Simulation summary

MoOCl4 adsorbed on α-cristobalite SiO2(101) with 2.4 OSiMe3 and 2.4 OH per nm², coverage 0.61 per nm², intact; RPBE-D3//r2SCAN+rVV10 (remark: not checked against measurements; one of several forms of this termination); binding energy to the surface (negative if bound): -0.55 eV